{"compound": "tetragonal strontium titanate", "system": "substitutional Tc on the Ti site, charge -1, spin 1, about C2h symmetry, nucleus: Ti with 6 O at 1.87 to 2.00 Å, 3.88 Å from the atom with the most spin, mean of 2 alike", "method": "HSE06", "remark": "hardly checked against measurements for such a metal; some of the distortion may be the host's own", "isotropic part of the ⁴⁷Ti hyperfine tensor [MHz]": -0.42, "⁴⁷Ti anisotropic hyperfine coupling b (A∥ = a + 2b) [MHz]": -0.54}
{"compound": "anatase titanium dioxide", "space_group": "I41/amd, No. 141", "system": "substitutional Bi on the Ti site, charge 0, spin 1/2, about D2d symmetry, nucleus: Ti with 6 O at 1.89 to 2.04 Å, 3.85 Å from the atom with the most spin, mean of 4 alike", "method": "HSE06", "remark": "this charge is never the stable one", "isotropic part of the ⁴⁷Ti hyperfine tensor [MHz]": 0.36, "⁴⁷Ti anisotropic hyperfine coupling b (A∥ = a + 2b) [MHz]": 0.43, "⁴⁷Ti QCC [MHz]": -22.6, "quadrupole asymmetry parameter": 0.47, "∫(ρ↑ − ρ↓) dV over the atom's Voronoi cell [electrons]": 0.018, "local p-channel spin population (PAW-sphere projection) [electrons]": 0.001}
{"compound": "wurtzite AlN", "space_group": "P63mc", "system": "Li on Al's site next to Ti on Al's site, charge 0, spin 1/2, about Cs symmetry, nucleus: Ti with 4 N at 1.84 to 1.93 Å, part of the defect, 4.97 Å from the atom with the most spin", "method": "HSE06", "remark": "transition-metal guests' couplings missed their lab check", "isotropic part of the ⁴⁷Ti hyperfine tensor [MHz]": -0.66, "⁴⁷Ti anisotropic hyperfine coupling b (A∥ = a + 2b) [MHz]": -0.10}